First-principles data

crystal	symmetry	system	method	remark	equilibrium activation energy of diffusion by Si vacancies, from its most stable site (Ti-rich) [eV]	equilibrium activation energy of diffusion by Si vacancies, from its most stable site (Si-rich) [eV]
titanium silicide TiSi2	Fddd, orthorhombic	In solute, chemical potentials bounded by the elemental phases or spontaneous vacancy formation, competing compounds not considered	PBEsol on r²SCAN geometries	the same calculation in r2SCAN missed its lab check	2.47	3.47